Computed values

| Crystal | Space group | System | Functional | Remark | Result |
|---|---|---|---|---|---|
| orthorhombic PbTiBa₂O₆ | No. 38 | +1.5% biaxial strain in the (001) plane | TPSS | - | harmonic mean of the directional hole effective masses 1.262 m₀ |
| trigonal Ge₂Si | No. 156 | - | PBEsol | - | harmonic mean of the directional hole effective masses 0.102 m₀ |
| CdZnGa4O8 | C2/m | +0.5% biaxial strain in the (001) plane | PBE | doubtful | harmonic mean of the directional hole effective masses 1.684 m₀ |
| wurtzite MgO | No. 186 | - | PBE | - | harmonic mean of the directional hole effective masses 1.023 m₀ |
| monoclinic ZrCl₄ | No. 13 | - | rev-vdW-DF2 | doubtful | harmonic mean of the directional hole effective masses 1.758 m₀ |
| tetragonal AlIn₂ScN₄ | No. 99 | +2.4% uniaxial strain along [110] | PBE | doubtful | harmonic mean of the directional hole effective masses 0.699 m₀ |
| beta-NaS | - | at 2 GPa | r2SCAN | - | harmonic mean of the directional hole effective masses 0.984 m₀ |
| monoclinic Mo₄S₅Se₃ | No. 6 | -0.8% biaxial strain in the (001) plane | PBE+D3(BJ) | - | harmonic mean of the directional hole effective masses 0.847 m₀; strain energy 2.057 meV/atom; average of the two in-plane principal stresses (tension taken as positive) -2.101 GPa |
| trigonal BiSbCl₃I₃ | No. 143 | - | PBE+D3(BJ) | - | harmonic mean of the directional hole effective masses 1.631 m₀; VRH shear modulus G 5.62 GPa; Young's modulus (Voigt–Reuss–Hill average) 14.26 GPa; elastic tensor component C11 26.77 GPa; elastic tensor component C12 9.21 GPa |
| tetragonal HfGeO₄ | No. 113 | - | PBE | - | harmonic mean of the directional hole effective masses 2.013 m₀ |
| rhombohedral Sr₂Cl₂BrI | No. 160 | +2.4% biaxial strain in the (0001) plane | PBEsol | - | harmonic mean of the directional hole effective masses 1.598 m₀; strain energy 3.056 meV/atom; average of the two in-plane principal stresses (tension taken as positive) 0.592 GPa |
| Ga2AlP3 | P3m1 | - | GLLB-SC | - | harmonic mean of the directional hole effective masses 0.283 m₀ |